DFT results

formula	system	functional	remark	spin-only total magnetic moment of the supercell, charge state -1 [μ_B]	shortest Si-Si distance across the vacancy in charge state -1 [Å]	largest local magnetic moment by Hirshfeld analysis, on Si, charge state -1 [μ_B]
near-interface C vacancy at nitrided SiO2 on the polar faces of 4H-SiC	3.2 Å into the 4H-SiC from interface 2, the C face, (000-1), of 4H-SiC against nitrided SiO2, at a site bonded to 4 Si	DFT-HSE06	one site in one model; involves a charge that breaks a bond of the interface's own	1	2.70	0.33